amorphous HfO2 film surface with an areal OH density of 6.7/nm², HfCl4 adsorbed on a full inhibitor layer of methanethiol (bound by MeSH + OH* → CH3S* + H2O; 3.3 per nm²), less one molecule per cell,, 1.19 nm² supercell, gas pressure 10 Pa; transition-state theory on ωB97M-V//r2SCAN+rVV10 (remark: not checked against measurements; one patch of a glass that a learned potential made; with estimated vibrations); log10 of the equilibrium fractional coverage by the intact molecule, ignoring reactions (250 °C) 0.0
bare Cu(111) slab, reaction Ru(EtCp)2 → Ru(EtCp)* + EtCp* (Ru(EtCp)2 = bis(ethylcyclopentadienyl)ruthenium) at a full inhibitor layer of 1,2-ethanedithiol (bound by ethanedithiol → C2H5S2* + ½ H2; 6.1 per nm²), less one molecule per cell,, cell footprint 1.48 nm²; rev-vdW-DF2//r2SCAN+rVV10 (remark: not checked against measurements; a surface atom is drawn up, over an unknown barrier; from a constrained structure, not a true saddle; the reference layer relaxed to a lower form); transition-state energy (relative to the separated reactants) 2.85 eV; activation barrier (from the adsorbed state) 3.60 eV
bare Ru(0001), reaction Hf(NMe2)4 → C8H23HfN4* + H* (by C-H scission; Hf(NMe2)4 = tetrakis(dimethylamido)hafnium) at a full inhibitor layer of (diethylamino)trimethylsilane (bound by SiMe3(NEt2) → SiC7H18N* + ½ H2; 1.9 per nm²), less one molecule per cell,, 1.57 nm² cell; r2SCAN+rVV10 (remark: not checked against measurements); reaction energy (from the separated reactants to the adsorbed products) -3.88 eV
methylated amorphous SiO2 (a model of SiOCH), with 2.8 Si-CH3 and 1.4 OH per nm², reaction O-H* + Cu(dmap)2 → O-Cu(dmap)* + Hdmap (Cu(dmap)2 = bis(1-dimethylamino-2-propoxo)copper), 1.45 nm² cell; r2SCAN+rVV10 (remark: one patch of a glass that a learned potential made; the slab may have a lower form); zero-point correction to the transition-state energy (relative to the separated reactants) 0.09 eV
a-Al2O3 (7.2 OH nm⁻²) bearing Ru(chd)(CO)2* from Ru(chd)(CO)3 → Ru(chd)(CO)2* + CO, H2 adsorbed, cell footprint 1.11 nm²; ωB97M-V//r2SCAN+rVV10 (remark: not checked against measurements; one patch of a glass that a learned potential made; the slab has a lower form); molecular adsorption energy (negative if bound) -0.13 eV
bare TiN(100), MoCl5 adsorbed on a full inhibitor layer of ethanethiol (bound by EtSH → C2H5S* + ½ H2; 5.0 per nm²), less one molecule per cell,, 1.78 nm² cell; transition-state theory on r2SCAN+rVV10 (remark: not checked against measurements; with estimated vibrations); Arrhenius activation energy of molecular desorption (400 °C) 3.63 eV; log10 of the prefactor of molecular desorption in s⁻¹ (400 °C) 19.3; log10 of the rate constant of molecular desorption in s⁻¹ (250 °C) -15.7; log10 of the rate constant of molecular desorption in s⁻¹ (400 °C) -7.9; log10 of the rate constant of molecular desorption in s⁻¹ (550 °C) -2.9
bare W(110) slab, reaction MoO2(acac)2 → C10H13MoO6* + H* (by C-H scission; MoO2(acac)2 = bis(acetylacetonato)dioxomolybdenum) at a full inhibitor layer of butanethiol (bound by BuSH → C4H9S* + ½ H2; 6.1 per nm²), less one molecule per cell,, cell footprint 1.48 nm²; r2SCAN+rVV10 (remark: an unconfirmed saddle; the reference layer relaxed to a lower form); reacting C-H distance at the transition state 1.60 Å; reacting H-W distance at the transition state 1.86 Å; reacting C-W distance at the transition state 2.51 Å
amorphous RuO2 film on Ru(0001) bearing 3.8 OH/nm² (model of the native oxide on Ru), reaction Mo(NMe2)4 → C8H23MoN4* + H* (by C-H scission; Mo(NMe2)4 = tetrakis(dimethylamido)molybdenum), 1.57 nm² supercell, gas pressure 10 Pa; transition-state theory on rev-vdW-DF2//r2SCAN+rVV10 (remark: this method missed its lab check on sticking probabilities; includes a change of the surface's moments; includes a rearrangement of the surface; its electronic state is in doubt; one patch of a glass that a learned potential made; with estimated vibrations); log10 of the rate constant of the reaction from the adsorbed state in s⁻¹ (250 °C) 4.8
Si(100)-(2×1), with one NH2 and one H on each dimer, and every NH2 on the same side of the row, reaction N-H* + RuCp2 → N-Ru(C5H5)* + CpH (RuCp2 = bis(cyclopentadienyl)ruthenium), 1.18 nm² cell; ωB97M-V//r2SCAN+rVV10 (remark: not checked against measurements); reaction energy (from the separated reactants to the adsorbed products) 1.32 eV; reaction energy (from the separated reactants to the separated products) 2.65 eV; reaction energy (from the separated reactants to the separated products, with the surface annealed) 1.88 eV; desorption energy of the gaseous product 1.33 eV
bare TiSi2(001) in the C54 phase, reaction Hf(MeCp)2Me(OMe) → C14H19HfO* + H* (by C-H scission; Hf(MeCp)2Me(OMe) = methoxo(methyl)bis(methylcyclopentadienyl)hafnium), cell footprint 1.57 nm²; optB88-vdW//r2SCAN+rVV10 (remark: r2SCAN+rVV10 missed its lab check on barriers; a lower, reacted state exists; the saddle may be that of another motion; the slab has a lower form); activation barrier (from the adsorbed state) 0.24 eV